crystal; space group; system; method; result; experiment
rhombohedral indium niobium oxide (InNbO₃); #148; -; HSE06; "computed minimum direct band gap 2.04 eV; computed band gap in the presence of spin-orbit coupling 1.52 eV"; -
TbCuSi2; Cmcm; (150) surface; r2SCAN; specific surface energy 1.14 J/m²; -
hexagonal Nd-Co-Zn compound NdCoZn₄(112̄0) surface; #187; -; r2SCAN; E_vac − EF 3.82 eV; -
monoclinic Hf-Co-Ni compound Hf₂Co₃Ni₄; #12; double counting: fixed, kelvin: 600; r²SCAN+DMFT at 600 K with a fixed double counting; relative DMFT spectral weight of the magnetic ions at the poorer gap edge (taken as 0 for no gap or a gap set by a wide band) 0.00 %; -
orthorhombic Zr-V-Mo compound ZrVMo(121) surface; #74; -; r2SCAN; E_vac − EF 3.79 eV; -
orthorhombic Zn₄O₃S; #31; -; r2SCAN; magnetization M 0.00 μB per atom; -
α-TeO2; P41212; -; r2SCAN; "mass density 5.86 g/cc; cohesion energy 3.71 eV atom⁻¹"; density = 6.018 g/cm³ (paratellurite, X-ray), cohesive energy = 241.8 kcal/mol
FeCo3Ni3; P63/m; -; r2SCAN; "maximum local magnetic moment 2.98 Bohr magnetons; magnetisation μ0M 1.58 T; magnitude of the spin polarization at the Fermi level 54 %; energetic preference for ferromagnetism over the lowest-lying alternative ordering 97 meV per magnetic atom"; -
tetragonal ordered CuGa₀.₅Al₀.₅S₂; #82; -; AFQMC on cohesion (with the RPA's size correction); "atomisation energy per atom calculated with AFQMC 4.127 eV atom⁻¹; correlation share of E_coh 41 %"; -
monoclinic copper tin sulfide (Cu₂SnS₃); #9; -; HSE06; computed bandgap 0.59 eV; -
La2Co2Rh3B4; Fmmm; -; r2SCAN; "shear modulus μ 95 GPa; modulus of elasticity in tension 244 GPa"; -
CaNiSi2O6; C2/c; -; r²SCAN+U; enthalpy of formation -2.88 eV atom⁻¹; -
tetragonal Cu₂BeSiTe₄; #82; -; r2SCAN; magnetization M 0.00 μB per atom; -
orthorhombic magnesium nickel tin oxide (MgNiSnO₄); #74; -; r2SCAN; "maximum local magnetic moment 1.65 Bohr magnetons; magnetisation μ0M 0.00 T; energetic preference for ferromagnetism over the lowest-lying alternative ordering -7 meV per magnetic atom"; -
anilite Cu₇S₄; -; -; r²SCAN+rVV10; enthalpy of formation -0.23 eV atom⁻¹; -
tetragonal ordered MgSe₀.₅S₀.₅; #115; -; r²SCAN+rVV10; bulk modulus K 56 GPa; -
orthorhombic C₃H₉O₃NS; #19; -; r²SCAN+D4; magnetization M 0.00 μB per atom; -
tetragonal LiIn₂AsS₂; #119; -; r²SCAN+rVV10; bulk modulus K 47 GPa; -
zhangpeishanite (BaClF); -; -; r2SCAN; "mass density 4.53 g/cc; ΔE vs. competing phases -54 meV per atom; cohesion energy 5.04 eV atom⁻¹"; density = 4.51 g/cm³ (tetragonal, 291 K)
Na6OTe2; Fm-3m; -; r²SCAN+rVV10; bulk modulus K 22 GPa; -
Rh2O3(II)-type Al₂O₃; -; -; HSE06; computed bandgap 7.50 eV; Al2O3 (sapphire, R-3c): band gap = 9.0 eV (300 K)
rhombohedral indium tungsten oxide (In₆WO₁₂); #148; nonmagnetic calculation; r2SCAN; computed minimum direct band gap 2.76 eV; -
cubic lead sulfide (PbS); #221; -; the RPA on formation and cohesion (on r²SCAN's orbitals); "E_coh (RPA) 3.28 eV atom⁻¹; RPA formation energy -0.41 eV atom⁻¹"; PbS (Fm-3m): cohesive energy = 570 kJ/mol, or 2.95 eV per atom (heats of formation), formation enthalpy = -100.4 kJ/mol (298 K)
monoclinic potassium lead indium oxide (K₂PbIn₂O₆); #12; -; HSE06; computed minimum direct band gap 3.19 eV; -
tetragonal rubidium magnesium arsenide (RbMg₄As₃); #123; -; r2SCAN; magnetization M 0.00 μB per atom; -
monoclinic Na₄Li₅(BO₃)₃; #15; -; r2SCAN; enthalpy of formation -2.31 eV atom⁻¹; -
Heusler Ni₂ZrIn; -; -; r2SCAN; volume per atom 15.4 Å³/atom; -
tetragonal La-Au-In compound LaAu₃In₄; #123; -; r2SCAN; volume per atom 23.8 Å³/atom; -
stibnite Sb2S3; Pnma; scheme: MBD-FI, parts: chains; HSE06 without dispersion (on r²SCAN+rVV10's structures); inter-chain binding energy per unit length from dispersion-uncorrected HSE06 121 meV/Å; -
orthorhombic Rb₂TeSe₂; #36; -; r²SCAN+rVV10; volume per atom 34.6 Å³/atom; -
triclinic manganese tin fluoride (MnSnF₄); #2; (001)-oriented surface; r²SCAN+U; specific surface energy 0.17 J/m²; -
rhombohedral calcium manganese tungsten oxide (Ca₂MnWO₆); #146; -; HSE06; "elastic modulus E at the HSE06 level 141 GPa; shear modulus μ 54 GPa; bulk modulus calculated with the HSE06 hybrid functional 118 GPa"; -